HSE06 predicts that a neutral Ca vacancy (next to 3 In, 3 Ir and 7 Sn) in Ca2Ir2InSn3 in Cm (32-atom cell) has a mean density of states in a window of roughly ±0.4 eV centred on EF of 0.357 states/eV per atom.
PBEsol+SOC gives hexagonal TmH₃ in P6₃/mmc a mean density of states in a window of roughly ±0.4 eV centred on EF of 1.337 states/eV per atom, a largest local magnetic moment (spin contribution) of 1.485 μ_B and a max. abs. orbital moment on a single atom of 2.502 μ_B.
PBEsol gives an antimony substitutional on tin (Sb_Sn) in cubic Ti₃Sn in Pm-3n (1-in-8 replacement) a mean density of states in a window of roughly ±0.4 eV centred on EF of 1.495 states/eV per atom.
r²SCAN predicts that Na substituting for Al in NiAs-type AlAs in P63/mmc (2.78% Na) has a mean density of states in a window of roughly ±0.4 eV centred on EF of 0.245 states/eV per atom.
PBEsol predicts that neutral antisite tungsten on the niobium sublattice (W_Nb) in tetragonal NbW₂Mo₅ in I4/mmm (32-atom simulation cell) has a mean density of states in a window of roughly ±0.4 eV centred on EF of 0.525 states/eV per atom.
PBEsol gives TiTaCo6 in Pmm2 a mean density of states in a window of roughly ±0.4 eV centred on EF of 1.221 states/eV per atom, a near-EF spin polarization of -33.47 % and a largest local magnetic moment (spin contribution) of 0.941 μ_B.
rev-vdW-DF2 gives orthorhombic Ta₃W₂Mo in Cmmm a mean density of states in a window of roughly ±0.4 eV centred on EF of 0.762 states/eV per atom.
LDA gives hexagonal Sc₂CoAl₃ in P6₃/mmc a mean density of states in a window of roughly ±0.4 eV centred on EF of 0.785 states/eV per atom.
optB88-vdW gives orthorhombic La₃Pt₄Ga₄ in Immm a mean density of states in a window of roughly ±0.4 eV centred on EF of 0.670 states/eV per atom.
MS0 gives hexagonal HfNbN₂ in P-6m2 a mean density of states in a window of roughly ±0.4 eV centred on EF of 0.286 states/eV per atom.
PBEsol predicts that tetragonal Zr₂AuZn in I4/mmm has a mean density of states in a window of roughly ±0.4 eV centred on EF of 0.916 states/eV per atom.
mBEEF gives delta-Al₃Ni₂ in P-3m1 a mean density of states in a window of roughly ±0.4 eV centred on EF of 0.272 states/eV per atom.
vdW-DF predicts that neutral antisite lanthanum on the nickel sublattice (La_Ni) (6-fold site) in hexagonal LaZrNi₈B₂ in P6/mmm (36-atom simulation cell) has a mean density of states in a window of roughly ±0.4 eV centred on EF of 0.574 states/eV per atom.
r2SCAN+SOC predicts that Zr4AuAs in P4/mcc has a mean density of states in a window of roughly ±0.4 eV centred on EF of 0.736 states/eV per atom.
r2SCAN+rVV10 predicts that tetragonal Mn₂Ga₃ in P4/m has a mean density of states in a window of roughly ±0.4 eV centred on EF of 0.423 states/eV per atom, a near-EF spin polarization of -14.98 % and a largest local magnetic moment (spin contribution) of 3.261 μ_B.
MS0 predicts that Lu substituting for Y in YHfCo4 in F-43m (1 in 4) has a mean density of states in a window of roughly ±0.4 eV centred on EF of 0.582 states/eV per atom, a near-EF spin polarization of 8.25 %, a net magnetic moment of the simulation cell (spin only) of 13.55 μ_B and a largest local magnetic moment (spin contribution) of 1.069 μ_B.
Experimentally, NiCr2S4 (monoclinic, C2/m) has an ordered moment of 2 μB (for Cr, neutron diffraction). PBEsol predicts that cubic NiCr₂S₄ in Fd-3m (remark: doubtful) has a mean density of states in a window of roughly ±0.4 eV centred on EF of 0.524 states/eV per atom, a near-EF spin polarization of 59.85 % and a largest local magnetic moment (spin contribution) of 2.377 μ_B.
HSE12 gives a selenium substitutional on sulfur (Se_S) in monoclinic Ag₃SF₂ in C2/m (1-in-5 replacement) a mean density of states in a window of roughly ±0.4 eV centred on EF of 0.137 states/eV per atom.
HSE06 predicts that trigonal Au₃Ag₇Ga in P3 has a mean density of states in a window of roughly ±0.4 eV centred on EF of 0.243 states/eV per atom.
PBEsol predicts that Cu substituting for Fe (next to 8 Fe) in Mn7Fe9 in Pm-3m (1 in 18) has a mean density of states in a window of roughly ±0.4 eV centred on EF of 1.366 states/eV per atom, a near-EF spin polarization of 46.06 %, a net magnetic moment of the simulation cell (spin only) of 47.39 μ_B and a largest local magnetic moment (spin contribution) of 2.186 μ_B.
PBEsol gives neutral antisite aluminum on the palladium sublattice (Al_Pd) (next to 4 Pd and 8 Pt) in tetragonal Pt₄Pd₃Al in I4/mmm (32-atom simulation cell) a mean density of states in a window of roughly ±0.4 eV centred on EF of 0.836 states/eV per atom.
AM05 gives a cadmium substitutional on palladium (Cd_Pd) in rhombohedral Sc₄PdNi₂Cu in R-3m (1-in-4 replacement) a mean density of states in a window of roughly ±0.4 eV centred on EF of 0.752 states/eV per atom.
r²SCAN predicts that orthorhombic ScCuAlIn in Pmmm has a mean density of states in a window of roughly ±0.4 eV centred on EF of 0.504 states/eV per atom.
HSE06 gives tetragonal LaAgGa₆ in P4/mmm a mean density of states in a window of roughly ±0.4 eV centred on EF of 0.206 states/eV per atom.